DFT results

| Crystal | System | Functional | Remark | Result |
|---|---|---|---|---|
| amorphous form of InGaZnO₄ | O atom (bonded to 1 In, 1 Ga and 1 Zn; 3.51 Å from the defect) at an O vacancy holding one H (charge -1; as H on metal; the missing O was bonded to 2 Ga and 1 Zn; nearest metals Ga at 1.9 Å, Zn at 2.1 Å, Ga at 2.7 Å, Ga at 3.1 Å and Zn at 3.4 Å) | LAK on r2SCAN geometries | such values missed their lab check; a learned potential made the glass; it may ionize in a larger cell; metals trap two of the electrons, and in HSE06 such forms are almost never as stable as charge +1 | electric quadrupole coupling constant C_Q of the O-17 nucleus 4.79 MHz |
| the reaction SiIOH* → SiOH* + I* on Si-terminated Mo3Si(110) | - | RPBE//rev-vdW-DF2 | not checked against measurements | reaction energy relative to isolated adsorbed species, without coadsorbate interactions -0.13 eV |
| O/TiN(111) (1 ML in bulk-continuation N sites, 1/3 of the O present as OH) | C atom (in C3H9Si; bonded to 3 H and Si; one of 3 alike) of the adsorbed product of the step O-H* + SiMe3(NMe2) → O-SiMe3* + HNMe2, coverage 1.08 × 10¹⁴ cm⁻² | r2SCAN ΔSCF on r2SCAN+rVV10 geometries | not checked against measurements; an idealized termination; the product may have lower forms | initial-state shift ΔE_init(C 1s) relative to C bonded to 3 H and Si in a free SiMe3(NMe2) molecule, corrected by adding the work function of the slab without adsorbate -0.39 eV |
| orthorhombic copper germanide | (100)-oriented top face, current lying in the (100) plane and normal to [001], single-crystalline, specularity p = 0, a axis shorter than b | r2SCAN + a Boltzmann size-effect model | not checked against measurements; its bulk resistivity comes from a calculation that missed its lab check | ρ(295 K) of a square wire, w = h = 5 nm 24.0 micro-ohm cm; ρ(295 K) of a square wire, w = h = 10 nm 15.8 micro-ohm cm; ρ(295 K) of a square wire, w = h = 20 nm 11.6 micro-ohm cm |
| amorphous InGaZnO_x (In/Ga/Zn molar ratio 4/2/3) | O atom (bonded to 1 In and 2 Ga; 3.39 Å from the defect) at an O vacancy holding one H (charge +1; as H on metal; the missing O was bonded to 2 In and 2 Ga; nearest metals Ga at 1.8 Å, Ga at 2.1 Å, In at 2.5 Å, In at 2.5 Å and Zn at 3.2 Å) | LAK on r2SCAN geometries | such values missed their lab check; a learned potential made the glass | electric quadrupole coupling constant C_Q of the O-17 nucleus 5.23 MHz |
| H₂O* + I* -> HI* + OH* on Mo (321) | - | harmonic transition-state theory on rev-vdW-DF2 | this method missed its lab check on barriers | log10 of the forward rate constant in s⁻¹ at 200 °C, per site at unit coverages 3.8; log10 of the forward rate constant in s⁻¹ at 300 °C, per site at unit coverages 5.2; log10 of the forward rate constant in s⁻¹ at 400 °C, per site at unit coverages 6.2; log10 of the reverse rate coefficient in s⁻¹ per surface site at 300 °C, for unit coverages of the reacting species 11.2 |
| O_i defect in amorphous In-Ga-Zn oxide, cation ratio In:Ga:Zn = 10:1:1 | site that at defect charge 0 hosts a peroxo group, with two O–In bonds of 2.18 and 2.26 Å from one O and two of 2.16 and 2.22 Å from the other | r²SCAN | a learned potential made the glass; not checked against measurements, and a related check on crystals missed; the RPA puts such levels lower in energy; one site in one model | (0/2-) charge transition level below the CBM 0.43 eV |
| substitutional point defect Nb_B in an unsupported h-BN monolayer | - | rev-vdW-DF2 | the electrons may not be bound; the conduction band edge is a weakly bound state; such values missed their lab check | (0/-) charge transition level below the CBM 0.41 eV |
| product complex (PC) for the ligand exchange AlH(CH₃)₂(g) + AlCl₃(g) → AlH(CH₃)Cl(g) + Al(CH₃)Cl₂(g) | singlet spin state | ωB97X-D3(BJ) | - | entropy relative to the separated reactants at 298 K and 1 bar -166.8 J/(mol K); Al-Al bond length for the extra bond linking the two reactants 2.78 Å; MBO of the additional inter-reactant Al–Al bond 0.20; length of the additional Al-Cl bond between the two reactants 2.28 Å; Mayer bond order (MBO) of the additional Al–Cl bond linking the reactants 0.65; length of the additional H-Al bond between the two reactants 1.71 Å |
| amorphous SiO₂ surface with an OH density of 4.1 nm⁻² | reaction [C4H10O3P]* + Mo(cht)(CO)3 → [C4H10O3P]Mo(cht)(CO)2* + CO (Mo(cht)(CO)3 = tricarbonyl(cycloheptatriene)molybdenum) at a full inhibitor layer of butylphosphonic acid (bound by BuPO3H2 + OH* → PC4H10O3* + H2O; 3.4 per nm²), supercell area of 1.45 nm² | optB88-vdW//r2SCAN+rVV10 | not checked against measurements; one patch of a glass that a learned potential made; the slab has a lower form | reaction energy to the adsorbed products, relative to the separated reactants 0.33 eV |
| fluorinated In₂O₃(111) surface of the bixbyite phase at a F coverage of 3.4 nm⁻² | ligand transfer F* + SiHCl(CH3)2 → Cl* + SiHF(CH3)2, which hands Cl to a top In atom (originally bonded to 3 O and 3 F), cell area 1.78 nm² | rev-vdW-DF2//r2SCAN+rVV10 | r2SCAN+rVV10 missed its lab check on barriers | activation energy from the adsorbed state 0.80 eV; ETS − E_separated reactants 0.43 eV; transition-state energy relative to the adsorbed products 1.60 eV; overall activation energy with desorption included, taken as the largest climb from any state to a later one 0.80 eV |
| organosilicate glass (SiCOH) with CH3/Si = 2/3 (Si₂₇C₁₈O₄₅H₅₄ model) | one NO molecule, at one supercell's bottleneck, with a closest O–H contact of 2.47 Å and its centre 1.58 Å from the nearest atom of the empty host | r2SCAN+rVV10 | not checked against measurements; the glass is a bond-switching model; the search can miss sites where the gas takes an electron or reacts | permeation energy barrier ΔE_perm (top of the easiest pathway through the glass, with the free gas as zero) 0.08 eV; Ea for diffusion (highest transition state on the easiest route through the glass vs. the most stable site) 0.41 eV; zero-point contribution to the permeation barrier 0.03 eV |
| (CH₃)₃CN-covered Si-terminated tetragonal MoSi₂(112) | A = 1.65 nm² | optB88-vdW//rev-vdW-DF2 | not checked against measurements; the surface itself rearranges; at best metastable in rev-vdW-DF2; a forced packing, past saturation | adlayer formation energy per adsorbate at 4.8 nm⁻², from CH₄(g), NH₃(g) and H₂(g) 2.90 eV |
| gaseous ScCp2⁻ | triplet, anion of: bis(cyclopentadienyl)scandium | B2GP-PLYP-D3(BJ)//ωB97X-D3(BJ) | the singlet is spin-contaminated, so the true gap is probably about twice this; a ground state's spin is unsure; more diffuse functions might bind the anion more; the ion is at best metastable | electronic energy of the singlet state with respect to the triplet state 0.05 eV |
| amorphous In-Ga-Zn oxide (In:Ga:Zn = 4:1:1) | In atom (bonded to 5 O; to 6 O without the defect; 2.57 Å from the defect) at an O vacancy (charge +2; the missing O was bonded to 3 In and 1 Zn; nearest metals In at 2.4 Å, In at 2.6 Å, Zn at 2.6 Å, In at 2.7 Å and In at 3.3 Å) | HSE06 on r2SCAN geometries | such values missed their lab check, which had only other elements; a learned potential made the glass | quadrupole coupling constant C_Q of ¹¹⁵In 377 MHz |
| hydroxylated monoclinic ZrO₂(1̄11) with 4.5 bridging OH nm⁻² | reaction C4H12NSi* + H2 → C4H13NSi + H* at a full inhibitor layer of bis(dimethylamino)dimethylsilane (bound by SiMe2(NMe2)2 + H* → SiC4H12N* + C2H7N; 2.3 per nm²), supercell area of 1.33 nm² | optB88-vdW//r2SCAN+rVV10 | r2SCAN+rVV10 missed its lab check on layers' densities and losses | net reaction energy with reactants and products at infinite separation 2.26 eV |